Simulation summary

cubic Ir (space group Fm-3m, cubic), migration of a substitutional Hf impurity atom into a neighboring V_Ir, 2.72 Å jump with fractional vector 0, 0.5, 0.5 by r²SCAN (remark: not checked against measurements) → activation barrier for the jump 1.55 eV
cubic Rh (space group Fm-3m, cubic), migration of a substitutional Co impurity atom into a neighboring V_Rh, 2.69 Å jump with fractional vector 0, 0.5, 0.5 by r²SCAN (remark: not checked against measurements) → activation barrier for the jump 1.06 eV
orthorhombic HfSi<sub>2</sub> (space group Cmcm, orthorhombic), single Hf self-diffusion hop by the vacancy mechanism, 3.58 Å jump with fractional vector 0, -0.21, -0.5 by RPBE (remark: not checked against measurements; another atom leaves its site on the way) → activation barrier for the jump 5.13 eV
cubic Cu (space group Fm-3m, cubic), migration of a substitutional Cr impurity atom into a neighboring V_Cu, 2.53 Å jump with fractional vector 0, 0.5, 0.5 by GGA-PBEsol (remark: not checked against measurements) → activation barrier for the jump 0.66 eV
cubic Ag (space group Fm-3m, cubic), migration of a substitutional Ga impurity atom into a neighboring V_Ag, 2.9 Å jump with fractional vector 0, 0.5, 0.5 by RPBE (remark: not checked against measurements) → activation barrier for the jump 0.24 eV